ωB97M-V/SMD//B3LYP-D4 with no outer waters gives aqueous [Co(SO4)(H2O)5]⁺ (octahedral, singlet, ligand bound by 1 sulfuryl O; ligand, in any protonation state: sulfate) a Wiberg bond order from Co to the ligand's sulfuryl O of 0.45, a min. Co–O(aqua) Wiberg bond order (WBO) of 0.31 and a maximum cobalt–water bond order (Wiberg) of 0.38.
ωB97M-V/SMD//B3LYP-D4 with no outer waters predicts that [Co(CH₃O₃S)(H₂O)₅]⁺ dissolved in water (octahedral, quartet, ligand bound by 1 sulfuryl O; ligand, in any protonation state: methanesulfonate) has a Wiberg bond order from Co to the ligand's sulfuryl O of 0.17 and a Wiberg bond index between cobalt and the aqua ligand of 0.16.